DFT results

| Compound | Space group | System | Functional | Result |
|---|---|---|---|---|
| Na3VCl6 | C2, #5 | - | r2SCAN+U+rVV10 | hole eff. mass (b direction) 4.8 mₑ; hole band mass in a direction inclined at 10° to [100] 5.2 mₑ; effective hole mass along a direction tilted 10° from the normal to the a–b plane 17 mₑ |
| LiSnAsF6 | P3, #143 | - | r2SCAN+rVV10 | calculated Eg^dir (with SOC) 4.49 eV |
| Y2Ir5AlB2 | P4/mbm, #127 | 193Ir Mössbauer spectrum | r2SCAN | average Mössbauer isomer shift (IS) referenced to iridium metal -0.12 mm/s |
| weberite-type cadmium pyroantimonate | - | - | r2SCAN | valence-band separation Ev1 − Ev2 0.13 eV |